Simulation summary

crystal  symmetry  system  theory  remark  surface energy [J/m2]
(10-11)-oriented PdNi4 surface  R-3m  8.9 Å thick  PBE  -  1.86
β-Ge3N4  P63/m  (0001) surface, 4.6 Å film  LDA  doubtful: it includes the strain energy of another functional's geometry  2.51
(100)-oriented Ru2Si surface  Pnma  5.2 Å thick  PBEsol  -  2.73
(001)-oriented Ru3Rh surface  Cmcm  8.6 Å thick  PET-OMAD-S (machine-learned potential)  -  2.59
PtCuAl4  I422  (100) surface, 6.1 Å film  PBE  doubtful: it includes the strain energy of another functional's geometry  1.49
(100)-oriented Li2LuCl5 surface  I4/m  12.1 Å thick  PBE  doubtful: it includes the strain energy of another functional's geometry  0.36
(100)-oriented rutile VO2 surface  -  11.5 Å thick  revPBE  doubtful: it includes the strain energy of another functional's geometry  0.21
(11-20)-oriented ordered SnSi1.5Ge0.5C2 surface  R3m  6.8 Å thick  MACE-MPA-0 (machine-learned potential)  -  1.00
InGaN2  Pmc21  (010) surface, 11.7 Å film  SevenNet-0 (machine-learned potential)  -  1.21
KYS2  R-3m  (11-20) surface, 4.0 Å film  PET-MAD-S 1.6 (machine-learned potential)  -  0.61
(001)-oriented B1 ZrN surface  -  11.4 Å thick  optB88-vdW  doubtful: it includes the strain energy of another functional's geometry  1.73
tiemannite (HgSe)  -  (110) facet, 10.9 Å thick  WC  doubtful: it includes the strain energy of another functional's geometry  0.19